When Ca3GeS4 (Pmm2, orthorhombic) is calculated with r²SCAN, the mh* along c is 0.31 m_0 and the effective mass of holes in the a direction is 0.58 m_0.
We ran r²SCAN on FeRh2Ir (I-4m2, tetragonal) and found that its shortest Fe–Ir bond length is 2.67 Å, its shortest Fe–Rh bond length is 2.67 Å and its nearest-neighbour spacing d(Rh–Rh) is 2.67 Å.
We ran r²SCAN on Ba3CrO6 (Cmc21, orthorhombic) and found that its elastic stiffness constant C44 is 12.6 GPa, its elastic stiffness constant C55 is 15.8 GPa and its elastic stiffness constant C66 is 14.0 GPa.
We ran r²SCAN on TiCrAs2 (P-3m1, trigonal) and found that its average partial charge on titanium by Bader partitioning is 1.46 e, its average partial charge on chromium by Bader partitioning is 0.97 e and its average partial charge on arsenic by Bader partitioning is -1.22 e.
When monoclinic BaIrO3 (C2/m, monoclinic) is calculated with r²SCAN, the reflectivity for light of wavelength 450 nm is 18 %, the reflectivity for light of wavelength 550 nm is 14 %, the reflectivity for light of wavelength 633 nm is 22 % and the reflectivity for light of wavelength 650 nm is 26 %.
When SrGa2NpBr8 (P2/m) is calculated with r2SCAN+rVV10, the magnetic moment per atom is 0.0 μ_B/atom.
We ran r²SCAN on LaPt3Al2 (P6/mmm, hexagonal) and found that its average volume of lanthanum atoms by Bader partitioning is 20.9 Å^3, its average volume of platinum atoms by Bader partitioning is 25.2 Å^3 and its average volume of aluminum atoms by Bader partitioning is 6.1 Å^3.
When Ca2Pd5Ga2Al (P4/mbm, tetragonal) is calculated with r²SCAN, the width of the hyperbolic region is 0.00 eV and the absorptive part ε2 of the interband dielectric function averaged from 800 to 2500 nm is 47.